Task: estimate the binary-encounter-Bethe (BEB) theory on Hartree-Fock orbitals with an ωB97M-V threshold result for gaseous InMe2(iPr) (name: isopropyldimethylindium) (remark: not checked against measurements).
Answer: electron collisional ionisation rate coefficient in a Maxwellian plasma with kT_e = 2 eV 6e-16 m³/s, electron collisional ionisation rate coefficient in a Maxwellian plasma with kT_e = 3 eV 4.2e-15 m³/s, electron collisional ionisation rate coefficient in a Maxwellian plasma with kT_e = 5 eV 2.5e-14 m³/s and electron collisional ionisation rate coefficient in a Maxwellian plasma with kT_e = 10 eV 1.3e-13 m³/s

Task: estimate the RPBE//rev-vdW-DF2 result for CH3O* on Ru(10-15) (surface cell area 1.35 nm²) (remark: at best metastable in rev-vdW-DF2; a forced packing, past saturation).
Answer: adlayer energy of formation normalized per adsorbate, 12.6 adsorbates per nm², reference gases CH4, H2O and H2 2.40 eV

Q: What does r²SCAN+rVV10 give for one V atom on free-standing pristine monolayer 1T-SnS2 (remark: not checked against measurements; assumes that the spin changes freely)?
A: The ΔE‡ for passage through the sheet, relative to the landing site is 2.45 eV and the energy barrier for passing through the monolayer from its lowest-energy site is 4.42 eV.

Task: estimate the r²SCAN-D4/SMD//B3LYP-D4 result for the breaking of the Ge-O bond in a cluster model of GeO2, Ge(OH)F2-OGe(OH)3, by HF with H3O⁺ participation in the aqueous phase (reactants plus 3 explicit H2O, preformed etchant complex conc. 1 M, associative mechanism) (remark: this method missed its lab check).
Answer: reactant-complex free energy at 25 °C, referenced to the free reactants 19.5 kJ/mol, Gibbs free energy of the first intermediate (adduct) relative to the separated reactants at 25 °C -14.8 kJ/mol, ΔG_TS2 relative to the free reactants (Ge-O bond forming, T = 25 °C) 9.2 kJ/mol, Gibbs free energy of the second intermediate (adduct) relative to the separated reactants at 25 °C -20.5 kJ/mol, Gibbs free energy change for forming the third intermediate (adduct) from the isolated reactants at 25 °C -22.7 kJ/mol and relative Gibbs free energy of transition state 4 at 25 °C (Ge–O bond cleavage and H transfer, separated reactants = 0) 5.5 kJ/mol